When Ru(EtCp)2 adsorbed on bare β-Ga2O3(010) (associative (non-dissociative) adsorption at 0.73 nm⁻²) is calculated with r2SCAN+rVV10 (remark: the surface is metastable, as it has a lower form), the min. d(C–Ga), adsorbate C to surface Ga is 2.21 Å, the largest-magnitude change in C-C bond length on adsorption (signed) is 0.039 Å, the largest Ru-C bond length change, adsorbed minus free molecule is -0.033 Å and the largest C-H bond length change, adsorbed minus free molecule is 0.019 Å.

When hexafluorobutadiene adsorbed on bare GaAs(110) (coverage 0.74 per nm², intact) is calculated with r2SCAN+rVV10, the min. d(C–Ga), adsorbate C to surface Ga is 2.05 Å, the min. d(C–As), adsorbate C to surface As is 2.00 Å, the largest-magnitude change in C-C bond length on adsorption (signed) is 0.178 Å and the largest C-F bond length change, adsorbed minus free molecule is 0.083 Å.